At the HSE06 level, β-MgH2 in Pa-3 shows a magnetic moment per atom of 0.0 Bohr magnetons per atom.